Calculated properties

When an H atom (neighbours Ga at 1.63 Å (which has 5 O), Ga at 1.65 Å (4 O); nearest O at 2.40 and 2.43 Å) at an O vacancy holding one H (charge 0; as H on metal; the missing O was bonded to 3 Ga; nearest metals Ga at 1.5 Å, Ga at 2.0 Å, Ga at 3.0 Å, Ga at 3.2 Å and Ga at 3.3 Å) in amorphous Ga2O3 is calculated with HSE06 on r²SCAN geometries (remark: not checked against measurements; a learned potential made the glass; this form is never the stable one in HSE06), the isotropic ¹H hyperfine coupling is 1.4 MHz, the principal ¹H hyperfine value (smallest in size) is 0.4 MHz, the principal ¹H hyperfine value (middle in size) is 0.6 MHz and the principal ¹H hyperfine value (largest in size) is 3.1 MHz.

We ran PBEsol on HSE06 geometries on La on Hf's site next to La on Hf's site in monoclinic HfO2 (space group P21/c) (charge -1, spin 1/2, about C1 symmetry) (remark: this charge is never the stable one) and found that its net spin on all the Hf atoms is -0.03 electrons, its net spin on all the La atoms is 0.01 electrons and its net spin on all the O atoms is 1.02 electrons.

When the S–Cu complex ($\mathrm{S_{O}}$–$\mathrm{Cu_{i}}$) in alpha-quartz SiO$_{2}$ (charge 0, spin 1/2, about C1 symmetry, nucleus: O with 2 Si at 1.62 to 1.63 Å, 4.48 Å from the atom with the most spin) is calculated with hybrid DFT (HSE06) (remark: this charge is never the stable one), the net p spin on the atom (in its PAW sphere) is 0.009 electrons.

We ran transition-state theory on r²SCAN+rVV10 on the reaction Ga(CH3)3(g) → Ga(CH3)2* + CH3* (dissociative adsorption) at the two atoms of one dimer (bare As and bare As) on bare AlAs (001) slab with a c(4×4)β surface reconstruction (central member of a block of dimers, supercell area 1.28 nm²) (remark: this method missed its lab check on barriers; a lower path may exist) and found that its log10 of the rate of crossing the barrier in s⁻¹ (from the gas at 1 Torr, per free site, 400 °C) is -6.3, its log10 of the rate of crossing the barrier in s⁻¹ (from the gas at 1 Torr, per free site, 550 °C) is -5.0, its log10 of the rate of crossing the barrier in s⁻¹ (from the gas at 1 Torr, per free site, 700 °C) is -4.2, its log10 of the rate constant of crossing the barrier in s⁻¹ (from the adsorbed state, 400 °C) is 2.1, its log10 of the rate constant of crossing the barrier in s⁻¹ (from the adsorbed state, 550 °C) is 3.9 and its log10 of the rate constant of crossing the barrier in s⁻¹ (from the adsorbed state, 700 °C) is 5.3.

We ran DFT (r2SCAN) on Rh (fcc) sigma-3 (111)[1$\bar{1}$0] symmetric tilt grain boundary containing Sn (solute swapped for a Rh atom 2.2 Å from the plane of the boundary, one per 0.75 nm² of boundary area) (remark: this method missed its lab check) and found that its segregation energy from a substitutional site in bulk Rh (negative if bound) is -0.04 eV.

When a Si atom (bonded to 4 Br) of intact adsorbed SiBr4 on adsorbate-free Ru (0001) facet (areal coverage of 0.99 per square nanometer) is calculated with PBEsol ΔSCF on r²SCAN+rVV10 geometries (remark: not checked against measurements; at best metastable, as a reacted form is lower), the core-level Si 2p3/2 binding-energy shift (relative to Si bonded to 4 Br in gaseous SiBr4, after adding the adsorbate-free surface's work function) is -2.66 eV.

We ran HSE06 on r²SCAN geometries on a Ga atom (bonded to 5 O at 1.90 to 1.99 Å) in a-In–Ga–Zn–O with cation ratio In:Ga:Zn = 1:2:1 (quenched sample no. 6, free of defects) (remark: such values missed their lab check; a learned potential made the glass) and found that its quadrupole coupling C_Q of ⁷¹Ga is -13.6 MHz.

We ran RPBE on r²SCAN geometries on Bi on Ru's site in amorphous Ru50Ta50 (mean over sites) (remark: not checked against measurements; a learned potential made the glass; only 2 sites gave a value) and found that its substitution energy (against bulk Bi and bulk Ru) is 2.10 eV.

When a surface Mo atom (bonded to 10 Mo, and to 2 C of the adsorbate; 0.1 Å above the adsorbate-free surface's top heavy atom; one of 4 alike) beside reacted Hf(MeCp)2Me(OMe) (rearranged) on adsorbate-free Mo (110) facet (areal coverage of 0.65 per square nanometer) is calculated with r²SCAN+rVV10 (remark: other products may be lower), the shortest bond length Mo-Mo is 2.70 Å, the longest bond length Mo-Mo is 3.18 Å, the shortest bond length Mo-C (to the adsorbate) is 2.31 Å and the longest bond length Mo-C (to the adsorbate) is 2.48 Å.

We ran transition-state theory with Eckart tunneling on PW6B95-D3(BJ)//ωB97X-D3(BJ) on the abstraction reaction RhCl3 + GeH3 → RhCl2 + GeH3Cl in the gas phase (remark: not checked against measurements; in ωB97M-V at 300 °C it's limited by collisions, so only an upper bound; a ground state's spin is unsure; needs a change of spin, so may be far slower; overstated, as the saddle lies below the reactants) and found that its log10 of the rate constant in cm³ molecule⁻¹ s⁻¹ (100 °C, doublet path, high-pressure limit) is -9.5, its log10 of the rate constant in cm³ molecule⁻¹ s⁻¹ (200 °C, doublet path, high-pressure limit) is -9.5, its log10 of the rate constant in cm³ molecule⁻¹ s⁻¹ (300 °C, doublet path, high-pressure limit) is -9.4 and its log10 of the rate constant in cm³ molecule⁻¹ s⁻¹ (400 °C, doublet path, high-pressure limit) is -9.4.

We ran DFT (r2SCAN) on silicon-doped wurtzite Zn$_{0.67}$Mg$_{0.33}$O (2.08% of the cation sites) with 2.08% compensating cation vacancies (σ = 0, Zn$_{30}$Mg$_{16}$SiO$_{48}$ SQS (one configuration), lowest path found for P reversal of 48 f.u., no constraint on the path) (remark: not checked against measurements) and found that its switching barrier is 44.9 meV per formula unit.

We ran PBEsol + non-self-consistent spin-orbit coupling on rescaled r²SCAN geometries on hexagonal Al$_{3}$Ir (space group No. 194) (remark: not checked against measurements) and found that its bulk ballistic conductance per area at 300 K (along [0001]) is 0.379 ×10¹⁵ S/m².

We ran DD-PBE0 on HSE06 geometries on the Y–Y complex ($\mathrm{Y_{Al}}$–$\mathrm{Y_{Al}}$) in alpha-Al$_{2}$O$_{3}$ (charge +2, spin 1, about C1 symmetry, nucleus: O with 4 Al at 1.88 to 2.02 Å, 2.46 Å from the atom with the most spin) and found that its isotropic ¹⁷O hyperfine coupling a is -7.87 MHz, its axial ¹⁷O hyperfine coupling b (A∥ = a + 2b) is -8.11 MHz, its quadrupole coupling eQVzz/h of ¹⁷O is -1.29 MHz and its net spin on the atom (in its Voronoi cell) is 0.090 electrons.

When V_O + 2 H near the a-HfO$_{2}$/a-Al$_{2}$O$_{3}$ interface (within non-crystalline Al$_{2}$O$_{3}$, 0.1 Å from interface no. 1) is calculated with hybrid DFT (HSE06) (remark: one site in one model; the passivant doesn't stay bonded at the defect; includes a wider rearrangement of the stack; this method missed its lab check), the transition level above valence band of amorphous HfO2 (+4/+2) is 3.21 eV.

When B on Ga's site next to a vacancy of Ga in zinc-blende GaAs (space group F-43m) (charge -1, spin 1, about Cs symmetry, nucleus: As with 4 Ga at 2.45 to 2.48 Å, 7.9 Å from the atom with the most spin, mean of 2 alike) is calculated with r²SCAN on HSE06 geometries (remark: the isotropic part lacks core polarization; in a test radical the isotropic part was over 25% off the all-electron value), the isotropic ⁷⁵As hyperfine coupling a is 11.2 MHz and the axial ⁷⁵As hyperfine coupling b (A∥ = a + 2b) is 8.35 MHz.

We ran PBEsol on r²SCAN geometries on Ni diffusion via vacancies in tetragonal Ru$_{2}$Al$_{3}$ (space group No. 139) (substitutional on the Ru site, paired with a Ru vacancy, chemical potentials limited by the elemental phases or spontaneous vacancy formation, competing compounds neglected) (remark: the same calculation in r2SCAN missed its lab check; an upper bound; diffusion in real samples may be far faster) and found that its activation energy of diffusion with equilibrium vacancies (Ru-rich) is 5.48 eV and its activation energy of diffusion with equilibrium vacancies (Al-rich) is 3.80 eV.

When a single Co adatom on Ta(110) with Bi in a quarter of its top layer is calculated with r²SCAN+rVV10 (remark: the adatom is metastable, as it's lower once it enters or rearranges the surface; probably depends on the cell's size; functionals disagree on its spin; the added element's arrangement is assumed), the energy change on exchange with a surface atom is -1.670 eV.

We ran r²SCAN on r²SCAN+rVV10 geometries on a C atom (bonded to 3 H and C; one of 2 alike) of intact adsorbed iPrOH on bare Si$_{0.5}$Ge$_{0.5}$(100) in the p(2×2) buckled-dimer reconstruction (areal coverage of 0.82 per square nanometer) (remark: one random arrangement of the alloy) and found that its Bader charge of C (ground state) is -0.02 e, its Bader charge of C (with the core hole, counting its charge) is -1.12 e, its adsorbate's gain of Bader electrons with the core hole (which overstates the charge transfer) is 0.15 and its range of the initial-state C 1s shifts over the like atoms (highest less lowest) is 0.26 eV.

We ran LAK on r²SCAN geometries on an O atom (bonded to 1 In and 3 Zn; 2.88 Å from the defect) at interstitial H (charge -1; as a hydroxyl; nearest metals Zn at 2.5 Å, Zn at 2.6 Å, Zn at 2.6 Å, Ga at 2.7 Å and In at 2.7 Å) in amorphous In-Ga-Zn oxide (In:Ga:Zn = 2:1:3) (remark: such values missed their lab check; a learned potential made the glass; it may ionize in a larger cell; metals trap two of the electrons, and in HSE06 such forms are almost never as stable as charge +1) and found that its quadrupole coupling C_Q of ¹⁷O is -1.91 MHz.

When the N–vacancy complex ($\mathrm{N_{O}}$–$\mathrm{V_{Zn}}$) in ZnO (overall spin moment 1 μB when the defect charge is +2, 2 μB when it is +1) is calculated with DFT (r2SCAN) (remark: one charge is never the lowest (negative U); the same atoms are lower as another defect; it has rearranged away from the named sites; one vibration describes it poorly; from an extrapolated curve; such values missed their lab check), the Huang Rhys factor (charge +2, from the geometry of charge +1) is 25 and the Huang Rhys factor (charge +1, from the geometry of charge +2) is 100.

When near-interfacial nitrogen vacancy in the Al$_{2}$O$_{3}$/Al$_{0.25}$Ga$_{0.75}$N(0001) system (4.0 Å into the Al0.25Ga0.75N from interface 1, the Ga face, (0001), of Al0.25Ga0.75N against Al2O3, total charge +1, reaction: the N vacancy + H2 → 2 H on its cations) is calculated with DFT (r2SCAN) (remark: one path at one site in one model; the H2 is bound to the site; the start was held apart, and is no minimum; not checked against measurements), the reaction energy (final less initial state) is -1.85 eV.

When the B–Be complex ($\mathrm{B_{Al}}$–$\mathrm{Be_{Al}}$) in AlN (charge 0, spin 1/2, about C1 symmetry, nucleus: Al with 4 N at 1.88 to 1.93 Å, 4.3 Å from the atom with the most spin) is calculated with DD-PBE0 on HSE06 geometries, the quadrupole coupling eQVzz/h of ²⁷Al is 2.36 MHz and the net spin on the atom (in its Voronoi cell) is 0.010 electrons.

When a freestanding nanowire (growth direction [0001], diameter 1.19 nm) of trigonal Ni$_{2}$Al$_{3}$ (space group No. 164) (40 atoms per unit cell, composition Al$_{24}$Ni$_{16}$) is calculated with DFT (r2SCAN), the density of states at the Fermi level is 0.499 states/(eV atom).

We ran harmonic transition-state theory on r²SCAN+rVV10//rev-vdW-DF2 on the ALD surface step NH$_{3}$* + Cl* → NH$_{2}$* + HCl* on Ir(111) with 7.8 nm⁻² of preadsorbed Cl (periodic surface cell of 1.03 square nanometres) (remark: the same calculation in rev-vdW-DF2 missed its lab check on clean surfaces' barriers; the layer rearranges into a higher form than its reference, and a lower one may exist; the barrier may be too high, as the path starts above the reactants' lowest state; the search may have missed a lower arrangement of the layer) and found that its log10 of the forward rate constant in s⁻¹ (200 °C, per site at unit coverages) is -4.3, its log10 of the forward rate constant in s⁻¹ (300 °C, per site at unit coverages) is -0.8, its log10 of the forward rate constant in s⁻¹ (400 °C, per site at unit coverages) is 1.6 and its log10 of the backward rate constant in s⁻¹ (300 °C, per site at unit coverages) is 10.9.

When Mo–O bond cleavage in MoO$_{2}$(OH)-OMoO$_{2}$OH (a cluster model of MoO$_{3}$) by HF in aqueous solution (etchant at 1 mol/L, no additional explicit waters, path with prior binding of the new group to the metal) is calculated with ωB97M-V/SMD//B3LYP-D4 (remark: this method missed its lab check; the metal has fewer neighbors than in many solids, so may react far more easily than its film; the metal may hold too few waters; ωB97M-V's barriers on metals are below measured ones; forms with a further bridge, which can be much lower, were left out), the gas-phase electronic part of the Gibbs energy barrier at 25 °C is -14.8 kJ/mol, the continuum solvation part of the Gibbs energy barrier at 25 °C is 22.2 kJ/mol, the zero-point part of the Gibbs energy barrier at 25 °C is 0.0 kJ/mol, the thermal enthalpy part of the Gibbs energy barrier at 25 °C is -3.9 kJ/mol and the entropic (-TΔS) part of the Gibbs energy barrier at 25 °C is 38.2 kJ/mol.

When the transformation of H$_{3}$PO$_{4}$ + Ti(OH)(OSiH$_{3}$)$_{3}$ into Ti(OH)(OSiH$_{3}$)$_{2}$(OP(O)(OH)$_{2}$) + SiH$_{3}$(OH) with H2O as the solvent (pure water as a continuum only, non-dissociated solutes at 1 mol/L) is calculated with DLPNO-CCSD(T)/CBS//B3LYP-D4 plus ωB97M-V/SMD solvation (remark: checked against only a few measurements), the Gibbs energy of reaction at 25 °C is 8.1 kJ/mol.

We ran LDA on r²SCAN+rVV10 geometries on a T-phase (P42/nmc) ZrO$_{2}$ (101) film with 6 layers of metal ions and vacuum on both sides (indexed on a 3.6 × 3.6 × 5.2 Å cell, with 2 H2O taken up on each face, doped with 2 Y for Zr and 1 O vacancy per 45 Å² cell, dopants in the second cation layer) (remark: not checked against measurements; includes a lasting rearrangement of the host; sensitive to the arrangement of H) and found that its change on doping in the vacuum-level step (face near the dopants minus far face) is -0.63 eV.

When the insertion channel of the gas-phase GeH$_{2}$ + SiH$_{2}$Cl$_{2}$ reaction leading to GeH$_{2}$ClSiH$_{2}$Cl is calculated with r²SCAN-D4//ωB97X-D3(BJ) (remark: the same calculation in ωB97M-V missed its lab check on activation energies), the activation enthalpy at 298 K (from separated reactants, singlet path) is -15.6 kJ/mol.

We ran HSE06 ΔSCF on r²SCAN geometries on the Al–S complex ($\mathrm{Al_{Ge}}$–$\mathrm{S_{Ge}}$) in Ge (at the measured lattice, charge +1, atom: Ge with 3 Ge at 2.43 to 2.46 Å and 1 Al at 2.45 Å, 2.5 Å from the defect) (remark: such values missed their lab check; one k-point can split like atoms by about 0.3 eV) and found that its core-level Ge 2p binding-energy shift (relative to the perfect crystal) is -0.18 eV.

We ran DFT (r2SCAN) on an O atom (bonded to 3 In; 3.12 Å from the defect) at an O vacancy (charge 0; the missing O was bonded to 2 In and 1 Ga; nearest metals Ga at 1.5 Å, In at 1.7 Å, In at 2.2 Å, Ga at 3.3 Å and Ga at 3.5 Å) in amorphous In-Ga-Zn oxide (In:Ga:Zn = 1:1:2) (remark: not checked against measurements; a learned potential made the glass; with the core hole its sign may differ) and found that its initial-state O 1s binding-energy shift (relative to its element's mean in the defect-free film) is 0.05 eV and its initial-state O 1s binding-energy shift (relative to the same atom without the defect) is 0.16 eV.

When the Be–O complex ($\mathrm{Be_{In}}$–$\mathrm{O_{P}}$) in InP (charge +2, Cs symmetry, local vibrational mode: the 4th highest of 8 found about its light atoms) is calculated with DFT (r2SCAN), the isotope shift of the harmonic wavenumber (¹⁸O in place of ¹⁶O at the defect's O) is -2.2 cm-1.

We ran HSE06 ΔSCF on an O atom (bonded to 2 Ga at 1.82 to 2.10 Å, 1 Zn at 2.01 Å and 1 In at 2.24 Å; 4.6 Å from the defect's centre; 4.6 Å into the amorphous InGa3Zn2O8 from the interface) at an O vacancy (charge +2; 6.5 Å into the amorphous InGa3Zn2O8 from the interface) in a stack of amorphous Al$_{2}$O$_{3}$ on an amorphous InGa$_{3}$Zn$_{2}$O$_{8}$ substrate (remark: atoms' shifts narrowly missed their lab check; one small model of the interface; includes a wider rearrangement of the stack; atoms move off their sites) and found that its core-level O 1s binding-energy shift (relative to the mean line inside the amorphous InGa3Zn2O8 without the defect) is 0.44 eV.